{"compound": "MoTiGe", "space_group": "P-62m", "method": "PET-OMat-S (machine-learned potential)", "polycrystalline shear modulus in the Voigt-Reuss-Hill approximation [GPa]": 63.37, "Young's modulus E in the Hill approximation [GPa]": 169.0, "C11 [GPa]": 266.1, "C12 [GPa]": 152.2, "C13 [GPa]": 122.7, "C33 [GPa]": 212.2}
{"compound": "NiInSn2", "space_group": "P-6m2", "method": "DFT (PBEsol)", "volume per atom [A^3/atom]": 22}
{"compound": "ZnGeSe2", "space_group": "R-3m", "method": "DFT-LDA", "near-Fermi-level density of states (DOS, window half-width ≈ 0.2 eV) [states/eV per atom]": 0.186, "avg. Fermi velocity vF [10⁵ m/s]": 6.234, "polycrystalline shear modulus in the Voigt-Reuss-Hill approximation [GPa]": 35.40, "Young's modulus E in the Hill approximation [GPa]": 92.15, "C11 [GPa]": 124.7, "C12 [GPa]": 53.44}
{"compound": "Zr2HfBa3O9", "space_group": "Cmmm", "method": "DFT (PBE)", "calculated band gap [eV]": 3.3}
{"compound": "TiCuLi2NaSe4", "space_group": "P-42m", "system": "biaxial ε∥ = -3%, (001) plane", "method": "DFT (PBE)", "remark": "doubtful", "harmonic mean of the directional hole effective masses [m₀]": 1.526}
{"compound": "MnTiO3", "space_group": "R3c", "system": "at 4 GPa", "method": "BLYP", "magnetization M [μ_B/atom]": 0.0}
{"compound": "HfSi2O6", "space_group": "C222", "method": "BLYP", "volume per atom [A^3/atom]": 18}
{"compound": "Pb2Y", "space_group": "P6/mmm", "method": "DFT (PBEsol)", "avg. Fermi velocity vF [10⁵ m/s]": 6.089}